DFT results

Formula; System; Method; Mean bond length from Al to F [Å]; Mean bond length from Al to water [Å]; Number of hydrogen bonds donated to the outer waters; Number of hydrogen bonds accepted from the outer waters
[AlF₂(H₂O)₄]+ in aqueous media; octahedral, spin multiplicity 1; B3LYP-D4/C-PCM with 12 explicit outer waters; 1.791; 1.933; 7; 4
[AlF₃(H₂O)₃](aq); octahedral, spin multiplicity 1; B3LYP-D4/C-PCM with 12 explicit outer waters; 1.796; 1.958; 6; 5